First-principles data

At the r²SCAN+rVV10 level, a surface Zr atom (bonded to 6 O, and to O of the adsorbate; 1.3 Å below the adsorbate-free surface's top heavy atom) beside reacted dicobalt hexacarbonyl tert-butylacetylene (rearranged) on hydroxylated monoclinic ZrO2 (-111) facet with 4.5 μ-OH groups per nm² (coverage 0.75 per nm²) (remark: other products may be lower) shows a minimum Zr–O bond length of 2.05 Å, a largest bond length d(Zr–O) of 2.39 Å and a d(Zr–O_ads) of 2.20 Å.